Computed values

formula	symmetry	case	method	remark	substitution energy [eV]
VAgGa	P4/nmm	Cr substituting for V, 1 in 8	DFT (PBEsol)	-	0.22
InGaPSb	Cm	Al substituting for In (next to 1 P and 3 Sb), 1 in 9	r2SCAN meta-GGA	-	-0.44
Y2Si2O7	P21/m	Se substituting for O (site 5 of 5), 1 in 28	HSE06 hybrid DFT	-	4.82
Ge3N4 (germanium nitride)	P31c	substitutional cobalt impurity at the germanium site (CoGe) (site 1 of 2), substitution level 1/12	GAM	doubtful: it includes the strain energy of another functional's geometry	3.49
Ta7Nb5	Cmmm	Zr substituting for Nb (site 3 of 3), 1 in 10	r2SCAN+SOC	doubtful: it includes the strain energy of another functional's geometry	0.46
CeNi9Si2 (cerium nickel silicide)	I41/amd	substitutional platinum impurity at the nickel site (PtNi) (12-fold site), substitution level 1/18	r2SCAN+rVV10	doubtful: it includes the strain energy of another functional's geometry	-0.62
Y2Co4GaGe3 (yttrium cobalt gallium germanide)	C222	substitutional tin impurity at the germanium site (SnGe) (4-fold site), substitution level 1/9	DFT-LDA	doubtful: it includes the strain energy of another functional's geometry	0.70
ordered V3Sn0.5Ge0.5	Pm-3	substitutional zinc impurity at the germanium site (Zn_Ge), substitution level 1/4	DFT (PBEsol)	-	1.91
Ti5Sn3	P63/mcm	Ta substituting for Ti (15-fold site), 1 in 20	PET-OMat-S (machine-learned potential)	-	0.73
Ca2Pd6As3 (calcium palladium arsenide)	P31m	substitutional cadmium impurity at the calcium site (CdCa), substitution level 1/6	DFT-LDA	doubtful: it includes the strain energy of another functional's geometry	2.86
AlB2-type magnesium diboride	-	substitutional chromium impurity at the magnesium site (CrMg), substitution level 1/8	SCAN	doubtful: it includes the strain energy of another functional's geometry	0.20
Hf2TiV2S10 (hafnium titanium vanadium sulfide)	P-3m1	substitutional bismuth impurity at the vanadium site (Bi_V), substitution level 1/6	r2SCAN+rVV10	-	2.43
ZrTi4Co intermetallic	P4/mmm	substitutional tungsten impurity at the zirconium site (WZr), substitution level 1/4	DFT (PBEsol)	-	0.68
ordered Ga0.6Al0.4P0.6Sb0.4	R3m	substitutional selenium impurity at the antimony site (SeSb) (next to 4 Ga), substitution level 1/8	DFT (PBEsol)	-	-0.41
CaZrIr4Si4 (calcium zirconium iridium silicide)	P4/mmm	substitutional platinum impurity at the iridium site (PtIr), substitution level 1/12	r2SCAN+SOC	doubtful: it includes the strain energy of another functional's geometry	0.18
Ba2ZnO3 (barium zinc oxide)	C2/c	substitutional germanium impurity at the oxygen site (GeO) (site 1 of 4), substitution level 1/12	GAM	doubtful: it includes the strain energy of another functional's geometry	5.40